According to r²SCAN, LiBa2Si3 (Fddd) has an incompressibility of 42 GPa.
According to r2SCAN+rVV10, telluronevskite (Bi3TeSe2) has an incompressibility of 36 GPa.